We ran PET-OMAD-S+D3(BJ) (machine-learned potential) on Al3 Ga2 In1 N6 (space group Cm) ((001) plane strained biaxially by -3%) and found that its atomic volume is 10.8 Å³ per atom.
We ran HSE06+BSE on I4 In1 K2 Na1 (space group P2/m) and found that its index of refraction at 589 nm (excitons included) is 2.280.
We ran B3PW91 on As1 Cl6 K1 Mg1 (space group P312) (keeping the KMgSbCl6 lattice) and found that its computed band gap is 4.82 eV.
We ran DFT-PBEsol on Al2 C1 Fe2 La2 (space group C2/m) and found that its density of states within about 0.4 eV of the Fermi energy is 0.767 states/eV per atom.
When Hf1 S3 Te1 Zr1 (space group P3m1) is calculated with r2SCAN+rVV10, the lowest optical phonon frequency at Γ (imaginary shown as negative) is 20.01 cm⁻¹.
We ran DFT (r2SCAN) on FeBe3 (space group P4/mmm) (-0.8% uniaxial strain along [110]) (remark: not the ground state) and found that its computed band gap is 0.00 eV.
When Mg1 Nb1 Ni1 Zn1 (space group F-43m) is calculated with DFT (r2SCAN), the computed band gap is 0.00 eV.
We ran vdW-DF2 on Pt2 Sn1 Y1 (space group Fm-3m) and found that its computed band gap is 0.00 eV.
We ran AM05 on KHS (potassium hydrosulfide) (space group P2_1/m) and found that its computed direct band gap is 3.291 eV.
We ran DFT (r2SCAN) on F6 Fe1 V1 (space group R-3) (under biaxial strain of +2% in the (0001) plane, other dimensions fixed) and found that its lowest optical phonon frequency at Γ (imaginary shown as negative) is 98.35 cm⁻¹.
We ran DFT (r2SCAN) on MgZn2S3 (space group P31m) and found that its atomic volume is 20.6 Å³ per atom.
We ran PBEsol+DMFT on τ-manganese aluminum (space group P4/mmm) (under biaxial strain of -2.4% in the (110) plane, other dimensions fixed) and found that its highest long-lived on-site d-electron moment in the paramagnetic (PM) phase is 2.331 μ_B and its maximum short-time (τ = 0) d-shell moment is 2.806 μ_B.
We ran r2SCAN+SOC on Ba2 In1 O4 (space group I4/mmm) and found that its atomic volume is 16.9 Å³ per atom.
When Ba1 Mg1 O2 (space group P4/nmm) is calculated with optB88-vdW, the computed direct band gap is 2.965 eV.
When AuNiSb (space group F-43m) is calculated with hybrid DFT (HSE06), the computed band gap is 0.00 eV.
We ran r2SCAN+D3(BJ)-ATM on In6 Ti1 (space group Fm-3m) (keeping the ZrIn6 lattice) (remark: doubtful) and found that its highest spin moment of any atom is 0.350 μ_B.
When Ti2CuGe (space group P4/mmm) (-1% biaxial strain in the (001) plane) is calculated with DFT (r2SCAN), the a-axis lattice constant is 3.900 Å, the cell parameter along the c axis is 3.835 Å, the density is 6.602 g cm⁻³, the nearest-neighbor distance averaged over all atoms is 2.735 Å, the shortest Ti–neighbor distance in the first coordination shell is 2.735 Å and the first-shell Ti bond distance (max.) is 2.758 Å.
We ran hybrid DFT (HSE06) on Al1 C1 Si1 Y2 (space group P4/mmm) and found that its lowest optical phonon frequency at Γ (imaginary shown as negative) is 93.62 cm⁻¹.
We ran hybrid DFT (HSE06) on Al1 La1 Pd1 Zn2 (space group Imm2) and found that its Debye temperature (elastic) is 238.7 K.
We ran optB88-vdW on Al3 B1 N1 P3 (space group Cm) and found that its directionally averaged hole effective mass (harmonic mean) is 0.360 mₑ.
We ran DFT (LDA) on β-InSe (space group P63/mmc) (+1% uniaxial strain along [11-20], other dimensions held) and found that its strain energy E_s is 0.616 meV atom⁻¹ and its longitudinal stress in uniaxial tension (+) or compression (−) is 0.690 GPa.
We ran MACE-MPA-0 (machine-learned potential) on Au1 Pt2 Zn1 (space group I-4m2) (under biaxial strain of -3% in the (001) plane, other dimensions fixed) and found that its strain energy E_s is 34.18 meV atom⁻¹ and its direction-averaged in-plane stress σ_ip (positive for tension) is -12.71 GPa.
We ran DFT (LDA) on Co1 Cu1 Sn2 (space group I-4m2) and found that its total magnetic moment per atom is 0.09 μB per atom.
We ran BEEF-vdW on BN (boron nitride) (space group Fmm2) (+3.6% [001]/[010] shear strain) (remark: doubtful: it relaxed to a cell whose proportions differ from the given one's by over 8%) and found that its lowest optical phonon frequency at Γ (imaginary shown as negative) is 764.8 cm⁻¹.